Simulation summary

[DFT (r2SCAN)] HfAl4C4 (P-3m1), Be interstitial (Be_{i}): binding energy for single-Be insertion = 0.87 eV, ΔV on adding one Be atom = 3.0 Å^3, net cell magnetic moment change ΔM for one added Be atom = 0.00 Bohr magnetons
[DFT (r2SCAN)] Sc2AsS (R-3m), Be interstitial (Be_{i}): binding energy for single-Be insertion = -2.14 eV, ΔV on adding one Be atom = 6.3 Å^3, net cell magnetic moment change ΔM for one added Be atom = 0.00 Bohr magnetons
[DFT (r2SCAN)] Mg6In2N (P4/mmm), Be interstitial (Be_{i}) (remark: with the framework broken): binding energy for single-Be insertion = -1.70 eV
[DFT (r2SCAN)] ZnMoN2 (P6_3mc), Be interstitial (Be_{i}): binding energy for single-Be insertion = -1.53 eV, ΔV on adding one Be atom = 6.4 Å^3, net cell magnetic moment change ΔM for one added Be atom = 0.00 Bohr magnetons
[DFT (r2SCAN)] ZrNb5C4 (C2/m), interstitial Be: binding energy for single-Be insertion = -0.29 eV, ΔV on adding one Be atom = 7.5 Å^3, net cell magnetic moment change ΔM for one added Be atom = 0.00 Bohr magnetons
[DFT (r2SCAN)] Hf2B3 (Cmcm), Be interstitial (Be_{i}) (remark: with one B atom pushed out of its site, with the framework broken): binding energy for single-Be insertion = -3.21 eV
[DFT (r2SCAN)] In3AlN4 (Cm), interstitial Be (remark: may include the filling of a band): binding energy for single-Be insertion = -1.33 eV
[DFT (r2SCAN)] Sc3Ru2Zn (P4/mmm), Be interstitial (Be_{i}): binding energy for single-Be insertion = -1.57 eV, ΔV on adding one Be atom = 13.8 Å^3, net cell magnetic moment change ΔM for one added Be atom = 0.00 Bohr magnetons